Calculated properties

- Ga3PAs2 in Cm, +2% uniaxial strain along [010], other dimensions held: MACE-MPA-0 (machine-learned potential) (remark: without LO-TO splitting) top optical phonon 324 cm-1
- P, sheet, uniaxial strain of +0.8% parallel to the shortest primitive vector: PET-OMat-S (machine-learned potential) lowest optical phonon at the zone centre (negative if imaginary) 127.2 cm⁻¹
- NiRb₂F₅ in Cmcm: PBE+U largest spin moment on one atom 1.010 μB
- SnZrHf₂O₈ in Cmmm, under 1.5 GPa: GGA-PBE mean electron mass 0.60 m_e